Computed values

At the r2SCAN level, Li6ZnO4 (P42/nmc) shows a largest eigenvalue of κ_lat (r2SCAN, phonon BTE, T = 300 K) of 6.22 W m⁻¹ K⁻¹.
According to r2SCAN+rVV10, CuZnGaSe3 (Cm) (temperature: 300) has a largest eigenvalue of κ_lat (r2SCAN, phonon BTE, T = 300 K) of 9.49 W m⁻¹ K⁻¹, a Tr(κ_L)/3 of the isotopically pure material at 300 K (BTE, r2SCAN functional) of 9.10 W m⁻¹ K⁻¹, a fractional four-phonon contribution to the inverse lifetime of heat-carrying phonons at 300 K from Boltzmann transport theory at the r2SCAN level of 14.0 %, a phonon mean free path at which the normalized cumulative κ_L reaches 0.5 (BTE with r2SCAN, T = 300 K) of 142.7 nm, a phononic thermal conductivity κ_ph parallel to the crystallographic a axis at 300 K from the BTE at the r2SCAN level of 8.87 W m⁻¹ K⁻¹ and a phonon thermal conductivity along b at 300 K from r²SCAN Boltzmann transport calculations of 9.49 W m⁻¹ K⁻¹.